DFT results

The band of the antisymmetric Si-N stretch of N bonded to Hf and two Si (one mode per cell) at the reacting site after the step N-H* + Hf(OMe)4 → N-Hf(OMe)3* + MeOH on β-Si3N4(0001) functionalized with NH2 at 6.0/nm² and NH at 6.0/nm² (cell area 1.5 nm²) was studied in PBEsol (remark: not checked against measurements; the product may have lower forms), where its infrared intensity (per cell, field normal to the surface) equals 38 km/mol.
The band of the antisymmetric N-C stretch of CH3 bonded to N (mixed with the rock of CH3 bonded to N; skeletal bend at Si bonded to C, two N and O; the lower in wavenumber of 2 such; one mode per cell) at the reacting site after the step O-H* + SiMe2(NMe2)2 → O-SiMe(NMe2)2* + CH4 on α-cristobalite SiO2(101) with a single-silanol density of 4.9 nm⁻² (cell area 1.6 nm²) was studied in rev-vdW-DF2 (remark: not checked against measurements; the product may have lower forms), where its infrared intensity (per cell, field normal to the surface) equals 0.4 km/mol.
The band of the Si-H stretch of SiH bonded to Ge and two Si (one mode per cell) at the reacting site before the step H* + H* → H2(g) (at two bonded surface atoms (Ge-H and Ge-H)) on (110) surface of silicon covered by hydrogen atoms (cell area 1.3 nm²) was studied in PBEsol (remark: not checked against measurements), where its infrared intensity (per cell, field normal to the surface) equals 8.3 km/mol.
Within PBEsol, the band of the antisymmetric Hf-Cl stretch of Cl bonded to Hf (2 modes per cell) at the reacting site after the step C-H* + HfCl4 → C-HfCl3* + HCl on diamond(111) with each topmost C atom bonded to one H atom (cell area 0.9 nm²) (remark: not checked against measurements; the product may have lower forms; rough, from few k-points) is found to have an infrared intensity (per cell, summed over both in-plane directions) of 200 km/mol.
The band of the symmetric C-H stretch of CH3 bonded to Si (the higher in wavenumber of 2 such; one mode per cell) at the reacting site after the step O-H* + SiMe2(NMe2)2 → O-SiMe2(NMe2)* + HNMe2 on hydroxylated (-111) surface of monoclinic HfO2 with 2.3 terminal OH/nm² and 2.3 bridging OH/nm² (cell area 1.3 nm²) was studied in PBEsol (remark: not checked against measurements; the product may have lower forms), where its infrared intensity (per cell, field normal to the surface) equals 2.2 km/mol.
The band of the bend of NH bonded to three Al (the lower in wavenumber of 2 such; one mode per cell) at the reacting site before the step N-H* + Hf(NEtMe)4 → N-Hf(NEtMe)3* + HNEtMe on AlN(10-10), with one NH2 on each top Al and one H on each top N (0.9 nm² cell) was studied in rev-vdW-DF2 (remark: not checked against measurements), where its infrared intensity (per cell, field normal to the surface) equals 0.3 km/mol.
The band of the torsion of CH3 bonded to Si (3 modes per cell) at the reacting site after the step O-H* + SiMe2(NMe2)2 → O-SiMe2(NMe2)* + HNMe2 on (0001)-oriented α-Al2O3 with a hydroxylated surface (15.3 bridging OH sites/nm²) (cell area 1.4 nm²) was studied in PBEsol (remark: not checked against measurements; the product may have lower forms; less sure, as it couples to atoms that were held; rough, from few k-points), where its infrared intensity (per cell, summed over both in-plane directions) equals 13 km/mol.
Within r²SCAN+rVV10, the band of the N-C stretch of C bonded to two C and N (mixed with the skeletal bend at C bonded to two C and N; C-C stretch of CH bonded to two C; one mode per cell) at the reacting site after the step aniline → NHPh* + H* (aniline dissociates at a bond to H) on adsorbate-free Cu(111) (cell area 0.9 nm²) (remark: not checked against measurements; the product may have lower forms) is found to have an infrared intensity (per cell, field normal to the surface) of 2.3 km/mol.
The band of the bend of CH bonded to three Si (mixed with the antisymmetric Si-C stretch of CH bonded to three Si; 11 modes per cell) on hydrogen-terminated C-face 4H-SiC(000-1) surface (one H on each surface C) (cell area 1.0 nm²) was studied in PBEsol (remark: not checked against measurements), where its infrared intensity (per cell, field normal to the surface) equals 0.0 km/mol.
The band of the O-H stretch of OH bonded to Ge (3 modes per cell) at the reacting site before the step O-H* + Hf(NEtMe)4 → O-Hf(NEtMe)3* + HNEtMe on OH/H-terminated Ge(100)-(2×1) (one of each per dimer, all OH on the same side of the dimer row) (cell area 1.3 nm²) was studied in rev-vdW-DF2 (remark: not checked against measurements), where its infrared intensity (per cell, field normal to the surface) equals 44 km/mol.
Within rev-vdW-DF2, the band of the umbrella of CH3 bonded to Ru and Si (2 modes per cell) at the reacting site before the step Cl* + SiMe3* → SiMe3Cl (earlier: SiMe3Cl dissociates at its bond to Cl) on bare Ru(0001) (1.0 nm² cell) (remark: not checked against measurements) is found to have an infrared intensity (per cell, field normal to the surface) of 1.3 km/mol.